According to ωB97X-D3(BJ), gaseous WCl5(OtBu) (name: (tert-butoxo)pentachlorotungsten) has a shortest W–Cl bond length (central atom to ligand) of 2.291 Å, a largest W–Cl separation between centre and ligand of 2.318 Å, a tungsten–oxygen distance of 1.780 Å, a minimum bond angle θ(Cl–W–Cl) of 87 degrees, a widest Cl–W–Cl angle of 177 degrees and a minimum bond angle θ(Cl–W–O) of 89 degrees.